We ran hybrid DFT (HSE06) on a near-interface carbon interstitial in SiO2/4H-SiC(11-20) (6.3 Å into 4H-SiC from interface 2, bonded to 1 C + 2 Si at charge +2 and to 1 C + 3 Si at charge -2) (remark: one site in one model) and found that its net spin moment, q = +1 is 1 μB, its nearest-neighbour distance of the C atom (C–C), q = +1 is 1.307 Å, its partial charge of the carbon atom from intrinsic atomic orbitals, charge state +1 is -0.49 e and its largest Hirshfeld atomic magnetic moment, on C, in charge state +1 is 0.31 μB.